Calculations on aluminum substituted for titanium at the (131) twin boundary in C54-structured TiSi2 (substituting on the most compressed Ti site, one solute atom per 0.73 nm², with a the shortest axis and c the longest) with DFT (r2SCAN) (remark: not checked against measurements) yield an E_seg relative to a substitutional site in bulk TiSi2 (negative if bound) of 0.22 eV.
Calculations on B substituting for Si at the coincidence interface of C54 TiSi2(001) with Si-terminated 3C-SiC(111) (substituting for Si 0.8 Å from the interface plane, one solute atom per 0.59 nm², matched at 3:7 surface cells, rotated by 10.7°, SiC strained by 1.6% and 1%, with a the shortest axis and c the longest) with DFT (r2SCAN) (remark: not checked against measurements; an idealized interface, with no sites tried inside the SiC; the solute relaxes over 1 Å off that site) yield an E_seg relative to a substitutional site in bulk TiSi2 (negative if bound) of -1.16 eV.
Calculations on S substituting for Ti at the metastable form of the coincidence interface of C54 TiSi2(001) with N-terminated wurtzite AlN(000-1) (one solute atom in 0.79 nm², cells matched 4:9 at the surfaces, in-plane twist 0.1°, AlN strains 2.5% and 1.9%, abc setting ordered shortest to longest) with DFT (PBEsol) (remark: not checked against measurements; an idealized interface, with no sites tried inside the AlN; the clean interface may be only metastable; the solute relaxes over 1 Å off that site) yield an E_seg at the most stable segregation site, relative to a substitutional site in bulk TiSi2 (negative if bound) of -3.34 eV.
With DFT (r2SCAN), we obtain for Cl substituting for Ti at the metastable form of the coincidence interface of C54 TiSi2(001) with N-terminated TiN(111) (substituting on the most compressed Ti site, one solute atom per 1.38 nm², matched at 7:19 surface cells, rotated by 4.2°, TiN strained by -3.1% and -3.6%, with a the shortest axis and c the longest) (remark: not checked against measurements; an idealized interface, with no sites tried inside the TiN; the clean interface may be only metastable; the solute relaxes over 1 Å off that site) an E_seg relative to a substitutional site in bulk TiSi2 (negative if bound) of -1.91 eV.
With DFT (r2SCAN), we obtain for Al substituting for Si at the coincidence interface of C54 TiSi2(001) with Ru(0001) (substituting on the most compressed Si site, one solute atom per 0.79 nm², matched at 1:3 surface cells, rotated by 29.9°, Ru strained by 2% and 1.4%, with a the shortest axis and c the longest) (remark: not checked against measurements; an idealized interface, with no sites tried inside the Ru) an E_seg relative to a substitutional site in bulk TiSi2 (negative if bound) of -0.27 eV.